{"formula": "GaAlInN3", "sg": "Pmm2", "case": "SL with (m, n) = (1, 1)", "xc": "DFT (PBEsol)", "atomic volume [Å³ per atom]": 12.5}
{"formula": "CrS2", "sg": "I-42d", "xc": "DFT-LDA", "remark": "doubtful: the average over energy may be far from the value at the Fermi level itself, and can even change the other way", "electronic DOS in a window of about ±0.4 eV centered on the Fermi energy [states/eV per atom]": 0.557, "spin polarization near the Fermi level [%]": 44.26}